First-principles data

| crystal | symmetry | theory | remark | top zone-centre optical mode [cm-1] |
|---|---|---|---|---|
| Mg4SSe2Te | #12 | r²SCAN | without LO-TO splitting | 331 |